Simulation summary

## Co4Cu3 [R-3m]
SevenNet-l3i5 (machine-learned potential) results
remark: without LO-TO splitting
maximum zone-center phonon frequency (no LO-TO splitting): 340 cm-1

## CsCu2P [I41/amd], at 1 GPa
WC results
calculated lowest direct band-gap energy E_dir: 0.889 eV

## Gd2PdAl4Si2 [I4/mmm]
r2SCAN meta-GGA results
net spin moment: 1.59 μB per atom

## Sc4BiSe3 [Pmmm], -1.2% uniaxial strain along [010]
DFT (PBEsol) results
calculated bandgap energy: 0.00 eV